First-principles data

WGeSi, (110) thin film, about 9 Å thick by PBE => a 4.647 Å, b lattice parameter 8.081 Å, mean nearest-neighbor separation 2.561 Å, thickness between the outermost atoms 7.388 Å
Ga2InPAs2 in I-4m2, #119, (100) surface plane, 8.1 Å film by PBE (remark: doubtful: it includes the strain energy of another functional's geometry) => surface energy per unit area 0.5 J/m2
titanium niobium oxide (TiNbO4) in I-4m2, #119 by PBE (remark: doubtful) => DOS within ~0.4 eV of E_F 0.506 states/eV per atom, spin polarisation near the Fermi level 56.24 %
indium phosphide (InP), (110) surface plane, 16.8 Å film by PBEsol+D3(BJ) (remark: doubtful: it includes the strain energy of another functional's geometry) => surface energy per unit area 0.9 J/m2; vs experimental value: surface energy 0.86 J/m² ((110) face, fracture surface energy)